Simulation summary

## CrCs4Te4 (I-42m, No. 121), (110) surface plane, slab thickness = 5.3 Å
MACE-MPA-0 (machine-learned potential) results
surface formation energy: 0.22 J/m2

## AlAs2B2P (Imm2, No. 44), (100) surface plane, slab thickness = 7.0 Å
LDA results
remark: doubtful: it includes the strain energy of another functional's geometry
surface formation energy: 1.25 J/m2

## SeZr2 (P63/mmc, No. 194), (11-20) surface plane, slab thickness = 6.9 Å
LDA results
remark: doubtful: it includes the strain energy of another functional's geometry
surface formation energy: 1.77 J/m2

## Au3Zn (P-6m2, No. 187), (11-20) surface plane, slab thickness = 4.4 Å
LDA results
remark: doubtful: it includes the strain energy of another functional's geometry
surface formation energy: 1.73 J/m2

## CaGa3Mg (I-4m2, No. 119), (100) surface plane, slab thickness = 6.3 Å
r²SCAN+D4 results
remark: doubtful: the cells may differ in a second way, such as a distortion that only some of them made, so their differences needn't come from the stated change
surface formation energy: 1.12 J/m2

## C4NbTa2Ti (P4/mmm, No. 123), (110) surface plane, slab thickness = 11.0 Å
HSE06 results
remark: doubtful: it includes the strain energy of another functional's geometry
surface formation energy: 1.75 J/m2

## Ga2In3P2Sb3 (R3m, No. 160), (11-20) surface plane, slab thickness = 4.3 Å
r2SCAN results
surface formation energy: 0.36 J/m2

## Ir4RuY5 (P4/mmm, No. 123), (110) surface plane, slab thickness = 9.6 Å
LDA results
remark: doubtful: it includes the strain energy of another functional's geometry
surface formation energy: 1.86 J/m2